ωB97X-D3(BJ) gives gaseous WCl5(thf)⁺ (singlet, cation of: pentachloro(tetrahydrofuran)tungsten) a ∠(Cl–W–O)_max of 180 °.
r2SCAN meta-GGA predicts that Co interface diffusion at the Cu(111) ∥ β-Si₃N₄(0001) CSL interface (9:1 lattice match, 0° rotation, strains of -0.3% and -0.3% in Si₃N₄) (remark: this method missed its lab check; an idealized interface) has a migration energy of the Co–vacancy pair on Cu sites along [-101] of 1.18 eV, a migration energy of the Co–vacancy pair on Cu sites along [1-21] of 1.18 eV, a migration energy of the Co interstitial or interstitialcy along [-101] of 1.65 eV and a migration energy of the Co interstitial or interstitialcy along [1-21] of 1.65 eV.
optB88-vdW//rev-vdW-DF2 gives the reaction cyclo[C(CH3)CH(Si)CHCHCH]* → (MeCp)* + Si* on Sc/Si-terminated ScSi(010) (axes c < a < b) (remark: not checked against measurements) a ΔE_rxn (species adsorbed separately) of -1.53 eV.
HISS predicts that H interstitial in 3:1:2 (In:Hf:Zn) amorphous In-Hf-Zn oxide (remark: a learned potential made the glass; not checked against measurements; in r2SCAN it would probably ionise first at some sites) has a σ of the lowest single-hop Em over sites (H transfer from metal to metal, charge -1) of 0.36 eV and a σ(Em,min) over sites, metal-bound H → OH, q = -1 of 0.48 eV.
r2SCAN on HSE06 geometries predicts that the Ga–O complex (Ga(Si)–Oᵢ) in 4H-SiC (4H polytype, charge 0, spin 1/2, on the quasi-cubic site of Si, about Cs symmetry, nucleus: O with 1 C at 1.35 Å, 1 Si at 1.65 Å and 1 Ga at 2.01 Å, part of the defect, 1.35 Å from the atom with the most spin) (remark: in a test radical the isotropic part was over 25% off the all-electron value) has an isotropic ¹⁷O hyperfine constant A_iso of -39.0 MHz and an anisotropic ¹⁷O hyperfine coupling constant b (A∥ = a + 2b) of -16.8 MHz.
HSE06 hybrid DFT predicts that the C–S complex (C(N)–S(N)) in AlN (charge +1, spin 1/2, about Cs symmetry, nucleus: N with 4 Al at 1.87 to 1.90 Å, 3.07 Å from the atom with the most spin, mean of 2 alike) has a smallest-magnitude principal value of the ¹⁴N hyperfine tensor of 2.88 MHz, a ¹⁴N principal hyperfine coupling constant (middle by magnitude) of 2.91 MHz, a principal ¹⁴N hyperfine coupling constant of largest magnitude of 9.86 MHz and a core-polarization contribution to the ¹⁴N isotropic hyperfine coupling constant of -2.14 MHz.
LAK on r2SCAN geometries gives an O atom (bonded to 1 In and 2 Ga; 2.63 Å from the defect) at interstitial H (charge -1; as a hydroxyl; nearest metals Ga at 2.3 Å, Ga at 2.3 Å, Ga at 2.7 Å, In at 2.8 Å and In at 2.9 Å) in amorphous In-Ga-Zn oxide (In:Ga:Zn = 2:3:1) (remark: such values missed their lab check; a learned potential made the glass; metals trap two of the electrons, and in HSE06 such forms are almost never as stable as charge +1) a ¹⁷O quadrupole coupling constant (C_Q) of 5.33 MHz.
r2SCAN meta-GGA gives the 11 O atoms (those within 4 Å of the defect) at an O vacancy (charge +2; the missing O was bonded to 2 Ga and 1 Zn; nearest metals Ga at 1.4 Å, Zn at 2.2 Å, Ga at 2.5 Å, Zn at 2.7 Å and Zn at 2.8 Å) in a-InGaZnO (In:Ga:Zn = 2:1:3) (remark: not checked against measurements; a learned potential made the glass; includes a lasting rearrangement of the glass; without the cell's charged background, about 0.2 eV higher per unit of positive charge) an average defect-induced change in the initial-state O 1s binding energy of the same atoms of 0.31 eV.
r2SCAN+rVV10 gives the band of the rock of CH3 bonded to Si (the lower in wavenumber of 2 such; 3 modes per cell) at the reacting site after the step O-H* + SiMe3(NC4H8) → O-SiMe2(NC4H8)* + CH4 on low-cristobalite SiO₂(101) (single-silanol coverage: 4.9 nm⁻²) (supercell cross-section 1.6 nm²) (remark: such values missed their lab check in r2SCAN+rVV10; the product may have lower forms; less sure, as it couples to atoms that were held) an ω_harm (lowest mode of the band) of 689 cm-1, a harmonic vibrational frequency of the band's highest mode of 744 cm-1, a harmonic vibrational frequency for an electric field normal to the surface of 721 cm-1 and a harmonic vibrational wavenumber for polarisation in the surface plane of 709 cm-1.
HSE06 on r2SCAN geometries gives an O atom (bonded to 3 Ga; 3.39 Å from the defect) at interstitial H (charge -1; as a hydroxyl; nearest metals Ga at 2.4 Å, Zn at 2.4 Å, Ga at 2.5 Å, Ga at 2.5 Å and In at 2.8 Å) in amorphous In-Ga-Zn oxide (In:Ga:Zn = 1:4:1) (remark: such values missed their lab check; a learned potential made the glass; metals trap two of the electrons, and in HSE06 such forms are almost never as stable as charge +1) a ¹⁷O quadrupole coupling constant (C_Q) of 5.28 MHz.
DD-PBE0 on HSE06 geometries predicts that an interstitial Ir atom (Irᵢ) in β-Si₃N₄ (charge -2, spin 1/2, about C3h symmetry, nucleus: Si with 4 N at 1.72 to 1.74 Å, 6.05 Å from the atom with the most spin, mean of 6 alike) (remark: this charge is never the stable one; the isotropic part lacks core polarization) has an isotropic hyperfine interaction with the ²⁹Si nucleus of -1.13 MHz and a silicon-29 dipolar hyperfine coupling constant (A∥ − A_iso)/2 of -0.05 MHz.
LAK on r2SCAN geometries predicts that an In atom (bonded to 5 O at 2.06 to 2.21 Å) (the higher in coupling of 2 such) in amorphous In-Zn oxide (In:Zn = 5:1) (defect-free, quenched sample 6) (remark: such values missed their lab check, which had only other elements; a learned potential made the glass) has a ¹¹⁵In NMR quadrupolar coupling parameter C_Q of 331 MHz.
DD-PBE0 on HSE06 geometries gives a Ni dopant on a Si site (Ni(Si)) in Si₂N₂O (space group Cmc2₁) (charge state +1, total spin 5/2, approximate point group C1) a spin population summed over all N atoms of 2.60 electrons, a spin population summed over all Ni atoms of 2.00 electrons, a spin population summed over all O atoms of 0.35 electrons and a spin population summed over all Si atoms of 0.05 electrons.
RPBE on r2SCAN geometries gives vacancy-mediated migration of Nb in Mo₃Si (space group Pm-3n) (substitutional on the Mo site, paired with a Mo vacancy, chemical potentials limited by the elemental phases or spontaneous vacancy formation, competing compounds neglected) (remark: the same calculation in r2SCAN missed its lab check; diffusion in real samples may be far faster) a diffusion activation energy at the equilibrium vacancy concentration under Mo-rich conditions of 5.03 eV and a diffusion activation energy at the equilibrium vacancy concentration under Si-rich conditions of 4.62 eV.
HSE06 on r2SCAN geometries predicts that an O atom (bonded to 3 Ga; 3.29 Å from the defect) at an O vacancy with one H 3.6 Å away (charge -1; as H on metal; the missing O was bonded to 2 In and 1 Zn; the metals nearest to the vacant site are Zn at 1.4 Å, Ga at 1.5 Å, In at 2.4 Å, Zn at 2.9 Å and Zn at 3.5 Å) in amorphous InGaZnO₄ quenched at 3 K/ps (remark: such values missed their lab check; a learned potential made the glass; metals trap two of the electrons, and in HSE06 such forms are almost never as stable as charge +1) has a ¹⁷O quadrupole coupling constant (C_Q) of 5.21 MHz.
binary-encounter-Bethe (BEB) theory on G0W0 levels//ωB97X-D3(BJ) predicts that gaseous InHF2 (name: difluorohydridoindium) (remark: not checked against measurements) has a total electron impact ionisation cross-section at 200 eV of 6.25 Å², a total electron impact ionisation cross-section at 500 eV of 4.16 Å² and a total electron impact ionisation cross-section at 1000 eV of 2.66 Å².